Within r²SCAN+D3(BJ), the point defect V_S^{0} (site 2 of 3) in Hf3TiS8 in P2/m, #10 (24-atom supercell) is found to have a mean outward shift of the defect site's first shell of neighbours of 0.357 Å and a largest shift of a host atom of 0.376 Å.